clean (111) surface of copper in comparison with amorphous TiO2 bearing 4.1 OH per square nanometer, initial uptake of HfCl4 after the inhibitor trimethoxy(propyl)silane (100 Pa; a layer with a one-molecule gap in each cell wherever it stays), precursor gas at 10 Pa by transition-state theory on rev-vdW-DF2//r2SCAN+rVV10 (no better than guessing on published processes) (remark: this method missed its lab check on sticking probabilities; first steps on ideal surfaces, not a film's selectivity; one patch of a glass that a learned potential made; the limits are for a further step that takes 1 s or no time; this approach missed its lab check on selectivity; uptake on TiO2 may be too high) -> lower limit of log10 r_uptake(Cu(111)) − log10 r_uptake(TiO2) at 150 °C -8.8, lower limit of log10 r_uptake(Cu(111)) − log10 r_uptake(TiO2) at 250 °C -10.2, upper limit of the common logarithm of the uptake rate on Cu(111) divided by that on TiO2, 150 °C 0.0, upper limit of the common logarithm of the uptake rate on Cu(111) divided by that on TiO2, 250 °C 0.0